Within PBEsol ΔSCF on r²SCAN+rVV10 geometries, an N atom (in C9H17N2Zr; bonded to 2 C and Zr; accepting an H bond from O; one of 2 alike) of the adsorbed product of the step O-H* + ZrCp(NMe2)3 → O-Zr(C5H5)(NMe2)2* + HNMe2 on (101)-oriented α-cristobalite SiO2 with a single-silanol surface concentration of 4.9 × 10¹⁴ cm⁻² (adsorbate coverage of 0.61 per nm²) (remark: not checked against measurements; the product may have lower forms) is found to have a nitrogen 1s binding energy minus that of nitrogen bonded to 2 carbon atoms and one zirconium atom in gaseous ZrCp(NMe2)3 of 0.52 eV.